We ran r²SCANh on BiHfO3Br (C2/m) and found that its mean atomic volume is 18 Å³/atom. We ran r²SCAN+rVV10 on AlLi₅S₄ (P2₁/m) and found that its ρ_calc is 1.92 g/cm3 and its cohesion energy is 3.91 eV/atom. When HgSe₆Br₂ (C2/m) is calculated with HSE06 hybrid DFT, the calculated minimum direct band gap is 1.96 eV. When K2CuAuCl6 (P21/c) is calculated with HSEsol, the calculated Eg is 1.3 eV. When PtOsTb₇ (Cc) is calculated with r2SCAN meta-GGA (remark: 4f moments left out), the net spin moment is 0.1 μ_B/atom. When CoNa₆O₄ (P6₃mc) is calculated with r2SCAN meta-GGA, the formation energy is -1.4 eV/atom. When RuGd₂Ge₂ (C2/m) is calculated with r2SCAN meta-GGA, the site magnetic moment (max.) is 7.23 μ_B, the saturation magnetic polarisation Js is 1.64 T, the unsigned degree of spin polarisation at EF is 11 % and the energy advantage of parallel spin alignment over the best alternative arrangement is 6 meV per magnetic atom. When Co₄B₆O₁₃ (I4̄3m) is calculated with a study of an altermagnet's splitting in HSE06 (with r²SCAN+U's k-mesh correction) (remark: from a coarse k-mesh), the mean altermagnetic spin-splitting energy calculated with the HSE06 hybrid functional is 0.036 eV. When PtRb₂As₂ (Pnma) is calculated with r2SCAN meta-GGA, the formation energy is -0.6 eV/atom. We ran PBEsol+DMFT at 600 K with a fixed double counting, paramagnetic on CrIn₂S₄ (I4₁/amd) (double counting: fixed, kelvin: 600) and found that its gap in the paramagnetic DMFT spectral function is 0.0 eV, its ratio of the DMFT effective mass to the band mass is 2.1, its linear specific-heat coefficient γ (DMFT, per f.u.) is 24.0 mJ/(mol K²), its largest dynamically screened local magnetic moment along a single axis in the paramagnetic phase (DMFT) is 4.0 μ_B and its highest DMFT-calculated instantaneous local moment along the quantization axis is 4.07 μ_B. We ran r2SCAN meta-GGA on Mn₂CuKF₆ (R32) and found that its net spin moment is 0.0 μ_B/atom. We ran r2SCAN meta-GGA on Pa₂SrO₆ (I4/mmm) and found that its mean atomic volume is 14 Å³/atom.